Simulation summary

At the DFT (r2SCAN) level, S3 Te1 Ti5 (#8) (on the lattice of Zr5TeS3) shows an avg. NN distance rNN of 2.554 Å and a d_avg (Ti site to first-shell neighbours) of 2.727 Å.